Calculated properties

r²SCAN predicts that a Ga atom (bonded to 4 O; 3.78 Å from the defect) at an O vacancy holding one H (charge -1; as H on metal; the missing O was bonded to 1 In and 2 Ga; nearest metals Ga at 1.6 Å, In at 1.7 Å, Ga at 2.2 Å, Ga at 3.3 Å and In at 3.4 Å) in a-In-Ga-O (cation ratio In:Ga = 1:5) (remark: such values missed their lab check; a learned potential made the glass; metals trap two of the electrons, and in HSE06 such forms are almost never as stable as charge +1; includes a lasting rearrangement of the glass) has a ⁷¹Ga quadrupole coupling C_Q (eQV_zz/h) of -19.8 MHz and a ηQ of 0.71.

RPBE on r2SCAN geometries gives Ti interstitial migration in NbSi2 (niobium disilicide) (space group No. 180) (remark: not checked against measurements) an activation energy for migration in the [001] direction of 0.47 eV, a barrier to long-range 3D migration of 0.65 eV and a dissolution energy of Ti at the rate-limiting saddle point (reference: bulk titanium) of 4.23 eV.

HSE06 on r2SCAN geometries predicts that an O atom (bonded to 3 Ga; 3.47 Å from the defect) at an O vacancy holding one H (charge +1; as H on metal; the missing O was bonded to 3 Ga; nearest metals Ga at 1.8 Å, Ga at 2.1 Å, Ga at 2.4 Å, Ga at 3.2 Å and Ga at 3.5 Å) in amorphous Ga2O3 (remark: such values missed their lab check; a learned potential made the glass) has a nuclear quadrupole coupling constant C_Q of ¹⁷O of 4.85 MHz.

a mean-field microkinetic model on rev-vdW-DF2 (worse than guessing on published processes) predicts that the ABC-type Ti(N(CH3)2)4/Si2Cl6/H2 thermal ALD process for TiSi on Si-terminated TiSi(210) (axes b < c < a) (doses: 10 Pa for 2 s then 100 Pa for 10 s then 100 Pa for 10 s, with 5 s purges) (remark: this model missed its lab check; growth from the precursor alone may be false; the model has no sink for the precursor's carbon, so any that stays limits growth; whether it grows is reversed if a metal atom can join or leave the film with one halogen; saturation is unsure, as dense layers rebuild the surface; rests on which adsorbates are assumed to crowd each other; the precursor may go on decomposing, so the real window may end far lower; the film may be impure; a dose's limit may be the assumed depth at some temperatures; near this end, the deposit may be partly another silicide or the metal) has a lower limit of the ALD temperature window (scanned from 50 to 400 °C) of 300 °C.

HSE06 predicts that a vacancy on the Ge site near the interface of SiO2 and relaxed Si0.25Ge0.75 (001) (at a depth of 3.3 Å in the Si0.25Ge0.75 from interface 2, with 3 Ge + 1 Si as nearest neighbors) (remark: one site in one model) has a total spin magnetisation in charge state -2 of 0.00 Bohr magnetons and a shortest Ge-Ge distance across the vacancy in charge state -2 of 2.74 angstrom.

rev-vdW-DF2 gives an ordered monolayer of the carboxylic acid C7H6O2 (R-COOH → RCOO* + H*, R = phenyl, H* on a surface anion) on bare tetragonal SrTiO3(001), SrO-ended (4.95 molecules/nm², 3 per cell) (remark: not checked against measurements) a grafting energy per molecule from the vapour onto the ungrafted surface (favourable when negative) of -2.24 eV and an energy change per unit area on reaction of the gas with the uncoated surface (negative if energy is released) of -11.1 eV/nm².

HSE06 (partly with r2SCAN force constants) + T-matrix and Boltzmann transport predicts that a H atom occupying a Se lattice site (HSe) in zinc-blende ZnSe (defect charge +1, H in a relaxed off-site position, scattering by free carriers excluded, 1e20 defects per cm³, at 300 K within the RTA) (remark: the same calculation in r2SCAN missed its lab check on dopants that give free carriers; the defect's scattering is probably a little low) has a frequency below which phonons carry 50% of the heat of 1.1 THz and a cutoff phonon mean free path for 50% accumulation of κ_lat of 97 nm.

RPBE//r2SCAN+rVV10 predicts that a neutral In atom on Si's site in clean Si(001)-(2×1) surface, εxx = εyy = +1.5% (2.44 nm² surface cell) (remark: r2SCAN+rVV10 missed its lab check; a bare dimer is flat rather than buckled in some state; may include the trapping of the dopant's carrier; on this stretched face a flat dimer may be lower) has a ΔE_seg (L9 → L1, surface layer), <0 favourable of -1.63 eV, an energy change on moving the atom from the ninth to the third layer, between dimer rows of -0.58 eV, a segregation energy to the 4th atomic layer from the 9th, between the dimer rows (negative = energetically favored) of -0.39 eV and an E_seg, 9th → 6th layer (negative if favorable) of 0.03 eV.

r²SCAN predicts that a Zn atom (neighbours O at 1.91, 2.00 and 2.12 Å; H at 1.73 Å; nearest metal Ga at 3.24 Å; 1.73 Å from the defect) at an O vacancy holding one H (charge 0; as H on metal; the missing O was bonded to 2 Ga and 1 Zn; nearest metals Ga at 1.6 Å, Ga at 1.9 Å, Zn at 2.3 Å, Ga at 3.0 Å and Ga at 3.3 Å) in amorphous Ga-Zn oxide (Ga:Zn = 5:1) (remark: not checked against measurements; a learned potential made the glass; the isotropic part lacks core polarization; this form is never the stable one in HSE06) has an isotropic part of the ⁶⁷Zn hyperfine interaction of 117 MHz, a principal ⁶⁷Zn hyperfine coupling constant of smallest magnitude of 109 MHz, an intermediate-magnitude principal component of the zinc-67 hyperfine interaction of 112 MHz and a ⁶⁷Zn hyperfine tensor eigenvalue of greatest magnitude of 131 MHz.

r²SCAN gives the 15 O atoms (those within 4 Å of the defect) at an O vacancy holding one H (charge -1; as H on metal; the missing O was bonded to 2 In and 1 Ga; nearest metals In at 1.6 Å, In at 2.1 Å, Ga at 2.4 Å, Zn at 3.6 Å and In at 3.9 Å) in In-Ga-Zn oxide (amorphous, 10:1:1 metal atomic ratio) (remark: not checked against measurements; a learned potential made the glass; it may ionize in a larger cell; metals trap two of the electrons, and in HSE06 such forms are almost never as stable as charge +1; without the cell's charged background, about 0.2 eV higher per unit of positive charge) an average initial-state O 1s core-level binding energy shift relative to the same atoms in the defect-free structure of -0.11 eV.

harmonic transition-state theory on optB88-vdW//rev-vdW-DF2 predicts that the ligand-dissociation step Mo(cyclo[C(CHCH3)CHCHCHCH])* ⟶ Mo* + cyclo[C(CHCH3)CHCHCHCH]* at the Mo(110) surface (remark: the same calculation in rev-vdW-DF2 missed its lab check on barriers) has a log10 of the backward rate constant in site⁻¹ s⁻¹ at 300 °C and unit coverages of 10.6.

LAK on r2SCAN geometries gives an O atom (bonded to 3 In and 1 Zn; 3.46 Å from the defect) at interstitial H (charge -1; as a hydroxyl; nearest metals Zn at 2.2 Å, In at 2.3 Å, In at 2.6 Å, In at 2.8 Å and In at 3.4 Å) in a-In-Zn-O (cation ratio In:Zn = 5:1) (remark: such values missed their lab check; a learned potential made the glass; it may ionize in a larger cell; metals trap two of the electrons, and in HSE06 such forms are almost never as stable as charge +1) a nuclear quadrupole coupling constant C_Q of ¹⁷O of -1.07 MHz.

HSE06 on r2SCAN geometries gives an O atom (bonded to 3 Ga and 1 Zn; 3.74 Å from the defect) at an O vacancy holding two H (charge 0; as two H on metals; the missing O was bonded to 2 Ga and 1 Zn; nearest metals Ga at 1.7 Å, Ga at 1.9 Å, Zn at 2.0 Å, Zn at 3.0 Å and Ga at 3.1 Å) in a-Ga-Zn-O (cation ratio Ga:Zn = 2:1) (remark: such values missed their lab check; a learned potential made the glass) a nuclear quadrupole coupling constant C_Q of ¹⁷O of 2.17 MHz.

HSE06 gives Hf on Al's site next to interstitial H in wurtzite AlN (space group P63mc) (charge +1, spin 1/2, about Cs symmetry, nucleus: N with 4 Al at 1.90 to 1.92 Å and 1 H at 2.05 Å, 2.05 Å from the atom with the most spin, mean of 2 alike) (remark: this charge is never the stable one) a spin-up minus spin-down p occupation in the atom's PAW sphere of 0.058 electrons.

HSE06-D3(BJ) on r2SCAN+rVV10 geometries gives a bilayer of GaSe-type In2SeTe (Se-In-In-Te from the bottom) in AbbA BccB stacking (atomic planes listed from the bottom, A/B/C for anions and a/b/c for cations) (remark: not checked against measurements) an electrostatic potential of the top vacuum region relative to the bottom one of 495.1 mV.

finite-field PBEsol predicts that those unreacted Si-H bonds that were held in place (6 per cell) around the step Si-H* + HfBr4 → Si-HfBr3* + HBr on H–Si(100)(2×1) with one Si–H bond per dimer atom (cell area 1.2 nm²) (remark: not checked against measurements; the product may have lower forms; each bond is taken as a local mode) has a total IR int. of their str. modes (after step, out-of-plane E-field) of 42 km/mol.

TASK on r2SCAN geometries predicts that GaAlAs2 (P-4m2) with Te on 1.56% of the As sites (3.4×10²⁰ cm⁻³) (ordered alloy, periodic array of neutral dopants, at the undoped r2SCAN lattice, no spin-orbit coupling) (remark: the same calculation in HSE06 missed its lab check; the sampled k-points may miss some valleys) has a m*_opt (undoped host + jellium, same electron concentration) of 0.281 m₀ and an unscreened ħω_p (undoped host, same electron count, jellium background) of 1.30 eV.

PBEsol ΔSCF on r2SCAN+rVV10 geometries gives a Cl atom (bonded to Si; Cl-Si 2.21 Å) of intact adsorbed Si2Cl6 on clean (-111)-oriented monoclinic ZrO2 surface (surface coverage 0.75 nm⁻²) (remark: not checked against measurements; at best metastable, as a reacted form is lower) a Cl 2p3/2 binding energy shift relative to Cl bonded to Si in gas-phase Si2Cl6 of -3.10 eV.

optB88-vdW on rev-vdW-DF2 geometries predicts that an ordered monolayer of the phosphonic acid C12H24F3O3P (R-PO(OH)2 → RPO3H* + ½ H2, R = 12,12,12-trifluorododecyl) on unmodified tantalum (110) (4.35 molecules/nm², 1 per cell) (remark: not checked against measurements) has a grafting energy per molecule from the vapour onto the ungrafted surface (favourable when negative) of -4.59 eV.

PBEsol gives the band of the Si-O stretch of O bonded to Hf and Si (mixed with the bend of OH bonded to Hf and Si; one mode per cell) at the reacting site after the step O-HfCl2(OH)* + H2O → O-HfCl(OH)2* + HCl (earlier: HfCl4 binds at O-H and loses Cl as HCl, then H2O replaces the grafted group's Cl with OH, releasing HCl) on OH-terminated α-cristobalite SiO2(101) with 4.9 single Si-OH groups per nm² (cell area 1.6 nm²) (remark: not checked against measurements; the product may have lower forms) an absolute IR intensity A per cell (E-field perpendicular to the surface) of 2.9 km/mol.

B3LYP-D4/C-PCM gives the intermediate for Si-O bond breaking in aqueous H3PO4 etching of SiO2 (cluster model Si(OH)3-OSiH3) (no further explicit waters, etchant at 1 mol/L, associative path; at this point: adduct) an interatomic distance r(Si-O) for the bond to the departing group of 2.014 angstrom.

r²SCAN gives an extra Ag atom in amorphous Al3O3N (charge +2, mean over cells' lowest sites) (remark: this method missed its lab check; a learned potential made the glass; charge or spin leaves the guest in some cells) a nearest-neighbor distance of Ag of 2.13 angstrom.

r2SCAN ΔSCF gives a Ga atom (neighbours O at 1.83, 1.85, 1.90 and 1.91 Å; nearest metal Zn at 2.93 Å) in amorphous In-Ga-Zn oxide (In:Ga:Zn = 1:3:6) (defect-free, quenched sample 5) (remark: not checked against measurements; a learned potential made the glass) a Ga 2p binding energy relative to the average for gallium in the defect-free film of 0.08 eV.

RPBE on r2SCAN geometries predicts that an Ag interstitial (Ag_i) in Hf (hafnium metal) (space group No. 194) (remark: not checked against measurements) has a heat of solution of Ag from bulk silver of 3.57 eV.